First-principles data

transition-state theory on HSE06-D3(BJ)//r²SCAN+rVV10 with a ωB97M-V cluster correction run on F-covered Si(110) with one adatom bound to each topmost Si, etch step (*Si)SiF3 + H2O(g) → *SiH + SiF3(OH)(g) (H2O breaking the last Si-Si back bond; once the site has reacted with 2 F2), 1.25 nm² cell (remark: r2SCAN+rVV10 missed its lab check on barriers) finished: log10 of the reaction rate per free site in s⁻¹ from the gas phase at 1 Torr and 25 °C = -11.5, log10 of the reaction rate per free site in s⁻¹ from the gas phase at 1 Torr and 250 °C = -6.1, log10 of the reaction rate per free site in s⁻¹ from the gas phase at 1 Torr and 600 °C = -3.2, log10 of the rate constant in s⁻¹ for reaction from the adsorbed state at 25 °C = -6.0, log10 of the rate constant in s⁻¹ for reaction from the adsorbed state at 250 °C = 0.5
transition-state theory on RPBE-D3(0) on r²SCAN+rVV10 geometries run on one Br atom on free-standing graphene with a four-atom hole (one C and its three neighbours) whose 6 rim atoms each carry one H (remark: not checked against measurements; the atom probably desorbs more easily than it passes; rough, by a factor of ten or more; no tunnelling) finished: log10 k (k in s⁻¹) for crossing the sheet's penetration barrier at 25 °C, starting from the landing site = -24.7, log10 k (k in s⁻¹) for crossing the sheet's penetration barrier at 400 °C, starting from the landing site = -4.7